DFT results

At the PBEsol ΔSCF on r2SCAN+rVV10 geometries level, a surface Cu atom (bonded to 8 Cu, and to F of the adsorbate; 0.1 Å above the adsorbate-free surface's top heavy atom; one of 4 alike) beside reacted XeF2 (split into Xe (on Cu) and 2 × F (on Cu)) on clean Cu(100) surface (adsorption density 0.99 nm⁻²) (remark: its lab check passed, but had no case like this; other products may be lower) shows an EB(Cu 2p3/2) (EF = 0, calibrated to one experimental line) of 932.18 eV and a Cu 2p3/2 binding energy shift relative to the substrate peak of -0.63 eV.